First-principles data

compound; symmetry; method; remark; formation energy referenced to the P-62m phases of Pt2Ge and Pd2Ge [meV atom⁻¹]
PdPt5Ge3; Amm2; DFT (LDA); doubtful: the cell and its end members may not have kept one structure; -14.53
Pd4Pt2Ge3; Amm2; r2SCAN+rVV10; doubtful: it includes the strain energy of another functional's geometry; -40.24